Computed values

Within DFT (PBEsol), the band of the bend of OH bonded to Si (mixed with the Si-O stretch of OH bonded to Si; 2 modes per cell) at the reacting site before the step O-SiMe3* + GaMe3 → O-GaMe2* + SiMe4 (earlier: SiMe3(NMe2) binds at O-H and loses NMe2 as HNMe2) on α-cristobalite SiO2(101) with a single-silanol density of 4.9 nm⁻² (1.6 nm² surface cell) (remark: such values missed their lab check in r2SCAN+rVV10) is found to have an ω_harm (intensity-weighted mean) of 885 cm-1.